Calculated properties

## PtCu4 (Immm)
DFT (PBE) results
density of states within about 0.2 eV of the Fermi level: 0.367 states/eV per atom

## monoclinic FeCoNi2B4 (Pm), neutral antisite Fe on the Ni sublattice (site 2 of 2), vs. pure elements, 32 atoms/cell
DFT (PBE) results
remark: doubtful: it includes the strain energy of another functional's geometry
defect formation energy: -0.31 eV

## B2 RuAl (110) surface, 6.3 Å thin film
DFT (PBE) results
density of states within about 0.2 eV of the Fermi level: 0.911 states/eV per atom

## WC-type NbN (11-20) surface, 8.9 Å thin film
RPBE results
theoretical band gap: 0.00 eV
lab value: bulk NbN (δ, cubic, Fm-3m): band gap 0 eV (a metal, no gap)

## Fe2CoNi (P4/mmm), (110) surface, 8.1 Å film
DFT (PBE) results
remark: doubtful: it includes the strain energy of another functional's geometry
surface energy: 1.82 J/m2

## monoclinic PtPdSe4 (P21/c)
DFT (PBEsol) results
energy of formation: -0.27 eV/atom

## PtSn3P2 (P1)
r2SCAN meta-GGA results
lattice constant a: 5.433 Å
lattice constant b: 6.068 Å
lattice constant c: 8.887 Å

## CuPt-ordered InAs0.5Sb0.5 (11-20) surface, 4.5 Å thin film
RPBE results
ionization energy: 4.80 eV

## monoclinic In3P2As (Cm)
r2SCAN meta-GGA results
energy of formation: -0.37 eV/atom

## rhombohedral AgCuBr2 (R3m)
PET-MAD-S 1.6 (machine-learned potential) results
volume: 25.9 Å³/atom

## cubic PdAs2 (Pa-3), Pt atom occupying a Pd lattice site, 1 of 8 replaced
r2SCAN meta-GGA results
density of states within about 0.4 eV of the Fermi level: 0.192 states/eV per atom

## tetragonal ordered W0.5Mo0.5O3 (P4mm)
DFT (PBE) results
lattice constant a: 5.314 Å
lattice constant c: 4.105 Å

## MgZn3S4 (P3m1), As substituting for S (site 2 of 4), 6.25% As
r²SCAN+D3(BJ) results
remark: doubtful: the moment doesn't fit the electron count, so bands are partly filled on this k-mesh
net spin moment of the cell: 0.778 μB
largest spin moment on one atom: 0.223 μB

## tetragonal Cd2SiGeAs4 (I-4)
DFT (PBEsol) results
energy of formation: -0.08 eV/atom

## orthorhombic ordered WS1.5Se0.5 (Pmc21), 2D slab, 1L nanosheet
SevenNet-0+D3(BJ) (machine-learned potential) results
energy of formation: -0.82 eV/atom

## Pt6CoNiGe4Si4 (Cm)
PET-OMat-S (machine-learned potential) results
volume: 15.2 Å³/atom